Calculated properties

Q: What does r2SCAN give for a (0001) film of Pd₃Cu (around 9 angstroms thick, outermost copper swapped out for zinc) (remark: doubtful)?
A: The near-Fermi-level density of states (DOS, window half-width ≈ 0.2 eV) is 0.961 states/eV per atom.

Task: estimate the HSE06 result for ZrTi3Ni4In2Sb2 (space group C2).
Answer: directionally averaged hole effective mass (harmonic mean) 0.740 m₀ and energy of mixing ΔE_mix (reference states: Ti₂Ni₂InSb and Zr₂Ni₂InSb, both in space group I4̄2d) 13.74 meV atom⁻¹